At the HSE06 hybrid DFT level, Li on Ga's site next to Ti on Ga's site in β-Ga2O3 [C2/m] (charge 0, spin 1/2, on the Ga site with 4 O at a mean 1.84 Å and the Ga site with 6 O at a mean 2.00 Å, about C1 symmetry, nucleus: Li with 4 O at 1.84 to 1.95 Å, part of the defect, 1.95 Å from the atom with the most spin) shows a smallest-magnitude principal value of the ⁷Li hyperfine tensor of 2.87 MHz, an intermediate-magnitude principal component of the ⁷Li HFC tensor of -5.26 MHz and an A(⁷Li) principal value (largest in magnitude) of -6.03 MHz.